1. PtSnHfS$_6$ (space group #149): r²SCAN+rVV10+SOC atomic volume 22 Å³/atom
2. InSc$_4$Y$_2$N$_7$ (space group #166), neutral Sc vacancy (VSc) (site 2 of 2), supercell of 42 atoms: r²SCAN+D3(BJ) (remark: doubtful: the moment doesn't fit the electron count, so bands are partly filled on this k-mesh) M$_{tot}$ per cell 1.694 Bohr magnetons, largest atomic spin magnetic moment 0.251 Bohr magnetons
3. GaAl4PSb4 (space group Imm2): PET-MAD-S 1.6 (machine-learned potential) atomic volume 27 Å³/atom
4. HfRuCoAl (space group F-43m), (110) surface, 6.5 Å film: DFT-PBEsol mean density of states in a window of roughly ±0.2 eV centred on E$_F$ 0.757 states/eV per atom
5. SnAuSb (space group #146): DFT (r2SCAN) a 13.72 angstrom, length of lattice vector c 16.87 angstrom
6. ordered CoGa$_{0.75}$Al$_{0.25}$ (space group #123): DFT (r2SCAN) mean density of states in a window of roughly ±0.4 eV centred on E$_F$ 0.558 states/eV per atom
7. AgFr$_2$SbCl$_6$ (space group #225), neutral Cl vacancy (VCl), 30-atom supercell, referenced to the pure elements: DFT (r2SCAN) formation enthalpy 2.9 eV
8. Au2Cu3 (space group Immm), (001) surface, 14.6 Å film: SG4 electron work function 4.8 eV
9. fergusonite NbYO$_4$ (space group #15): BLYP calculated maximum gap around the Fermi energy 3.720 eV, calculated energy separation between the highest filled and lowest empty states 3.720 eV [expt.: optical gap 4.4 eV (luminescence excitation spectrum)]
10. Cu$_2$AgMg (space group #139), (100) slab, slab thickness = 9.6 Å: PET-MAD-S 1.6 (machine-learned potential) specific surface energy 1.2 J/m^2
11. ordered In$_{0.2}$Ga$_{0.8}$P$_{0.8}$As$_{0.2}$ (space group #8): hybrid DFT (HSE06) a 13.09 angstrom, b lattice parameter 3.950 angstrom, length of lattice vector c 9.700 angstrom, ρ 4.500 g/cm3, mean NN distance 2.389 angstrom, lattice parameter β (conventional cell) 119.3 °
12. Nb3Si2 (space group P4/mbm), Cd substituting for Si, 1 in 12: HSE03 mean density of states in a window of roughly ±0.4 eV centred on E$_F$ 0.442 states/eV per atom